DFT results

free-standing (001) slab of polar orthorhombic (Pca21) HfO<sub>2</sub> with 6 cation layers, polar axis c, with 1 × (3 O replaced by 2 N) on each face per 26 Å² cell, faces named by its polarization as cut | r2SCAN+rVV10 (remark: not checked against measurements; the film left that phase as it relaxed, and what it became depends on the search) | effective coordination number in cation layer 1 (counted from the polarization's positive face) 4.9 | effective coordination number in cation layer 2 (counted from the polarization's positive face) 5.9 | effective coordination number in cation layer 3 (counted from the polarization's positive face) 6.8 | effective coordination number in cation layer 4 (counted from the polarization's positive face) 6.8 | effective coordination number in cation layer 5 (counted from the polarization's positive face) 6.2 | effective coordination number in cation layer 6 (counted from the polarization's positive face) 4.8
freestanding ZrO<sub>2</sub> membrane with (001) faces and 5 cation layers, derived from the antipolar orthorhombic Pbca polymorph, Miller indices referred to a 10.1 × 5.3 × 5.1 Å cell, clean surface | r2SCAN+rVV10 (remark: not checked against measurements) | effective coordination number in cation layer 1 (counted from the surface, mean of both faces) 5.0 | effective coordination number in cation layer 2 (counted from the surface, mean of both faces) 6.7 | effective coordination number in cation layer 3 (counted from the surface, mean of both faces) 6.8